Computed values

When ScSrBa2O6 (space group #225) (at a pressure of 4 GPa) is calculated with r2SCAN, the volume is 16 Å³ per atom. When Sc6SiTe4S (space group #12) is calculated with PBEsol (remark: without LO-TO splitting), the top optical phonon is 387 cm⁻¹. We ran AM05 on La5As4Bi (space group #139) (-3% strain applied along the [110] axis) and found that its density of states within about 0.2 eV of the Fermi level is 0.108 states/eV per atom. When C7H8O2S (space group #2) is calculated with r2SCAN+D3(BJ), the calculated smallest direct gap is 2.879 eV. When In4CoLa (space group #63) is calculated with LDA, the density of states within about 0.4 eV of the Fermi level is 0.558 states/eV per atom. When Ti8SiC3 (space group #166) is calculated with r2SCAN, the lattice constant a is 6.186 Å, the lattice constant c is 16.13 Å, the density is 4.167 g/cm³ and the mean distance to the nearest neighbour is 2.138 Å. When Al6NPAs4 (space group Pm) is calculated with PBEsol, the density of states within about 0.4 eV of the Fermi level is 0.034 states/eV per atom. When Cu3ZnAl2 (space group Imma) is calculated with TM (remark: doubtful: it includes the strain energy of another functional's geometry), the energy relative to the Immm structure is -0.28 meV/atom. When Hf2SnBaO6 (space group #225) is calculated with r2SCAN, the mean electron mass is 0.37 electron masses. We ran LAK on Cd2PtY3 (space group #164) and found that its density of states within about 0.2 eV of the Fermi level is 0.563 states/eV per atom. When CsZnBiBr6 (space group P-31c) is calculated with HSE06, the volume is 40 Å³ per atom. We ran HSE06+D3 on hexachlorobenzene (C6Cl6) (remark: doubtful) and found that its mean electron mass is 3.87 electron masses. We ran HSE06 on Cr2GaNaO8 (space group #12) and found that its energy of formation is -1.6 eV per atom. When Pb3MoO6 (space group C2/m) (-1% biaxial strain in the (001) plane) is calculated with PBEsol, the onset of strong absorption (10 per μm) is 1.963 eV, the reflectance at 589 nm is 36.14 %, the refractive index at 589 nm is 3.865, the extinction coefficient at 589 nm is 0.737, the refractive index at 193 nm is 2.030 and the extinction coefficient at 193 nm is 1.447. When a free-standing 2D crystal of ZrSiTe is calculated with HSE03, the calculated band gap is 0.0 eV. We ran PBEsol+DMFT on AlFeRu2 (space group #225) (+1.6% (110) biaxial strain) (remark: not the ground state) and found that its largest lasting moment of a d shell in the paramagnet is 2.539 μB and its largest instantaneous moment of a d shell is 2.790 μB.